hydrolytic cleavage of the zinc–selenium bond of the ZnSe model compound Zn(OH)(H₂O)₂-SeH by H2O in an aqueous medium, +3 explicit H2O, pure H2O, hydrolysis by PBE0-D3(BJ)/SMD//B3LYP-D4 (remark: this method missed its lab check; the change with temperature is unreliable; the metal has fewer neighbors than in many solids, so may react far more easily than its film; the metal may hold too few waters; ωB97M-V's barriers on metals are below measured ones) → log10 of the Eyring rate per bond in s⁻¹ (80 °C, in pure water) 4.6, log10 of the Eyring rate per bond in s⁻¹ (160 °C, in pure water) 5.6